First-principles data

Compound & Symmetry & System & Theory & Result \\
\hline
Na2AuAs & Cmcm & - & PBEsol & lowest optical phonon at the zone centre (negative if imaginary) 46.37 cm⁻¹; mean lattice thermal conductivity at 300 K 1.367 W/(m K); mean lattice thermal conductivity at 300 K with a single isotope of each element 1.367 W/(m K) \\
Ni4NbWAl6 & No. 12 & lattice fixed to that of Ti4NbWAl6 & PET-OMat-S (machine-learned potential) & lowest optical phonon at the zone centre (negative if imaginary) -44.96 cm⁻¹ \\
CsRb3H4Se4 & No. 1 & -3% [100] uniaxial strain, lateral dimensions fixed & r²SCAN & lowest optical phonon at the zone centre (negative if imaginary) 25.47 cm⁻¹; mean electronic relative permittivity 2.903; long-wavelength refractive index (mean over directions) 1.704 \\
KIrS2 & R3m & -1.5% uniaxial strain along [0001] & PBEsol+SOC & lowest optical phonon at the zone centre (negative if imaginary) 109.2 cm⁻¹ \\
MnCo2Sn & No. 225 & under +2.25% shear between [110] and [001] & PBEsol & lowest optical phonon at the zone centre (negative if imaginary) 203.0 cm⁻¹ \\
CaZnGe & No. 216 & - & PET-MAD-S 1.6 (machine-learned potential) & lowest optical phonon at the zone centre (negative if imaginary) 156.4 cm⁻¹ \\
In3AsO4 & No. 173 & - & HSE06 & lowest optical phonon at the zone centre (negative if imaginary) 31.55 cm⁻¹ \\
GeSc2Se4 & R3m & - & rVV10 & lowest optical phonon at the zone centre (negative if imaginary) 29.56 cm⁻¹ \\